DFT results

formula	space group	system	theory	remark	result
TiSi4C5	Imm2	neutral Ti vacancy, 50-atom cell, from the pure elements	PBEsol	-	E_f 6.48 eV
anhydrous calcium sulfate	No. 88	neutral vacancy on the calcium sublattice (VCa), supercell of 24 atoms	PBEsol	-	total magnetic moment per cell 2 μ_B; largest atomic spin magnetic moment 0.184 μ_B
InTeS(110) surface	No. 14	8.4-Å-thick slab	r2SCAN+D4	doubtful: it includes the strain energy of another functional's geometry	E_surf 0.40 J/m^2
B11 TiCu	-	lithium dopant on a copper site (LiCu), 12.5% Li doping	HSEsol	-	density of states within about 0.4 eV of the Fermi energy 0.433 states/eV per atom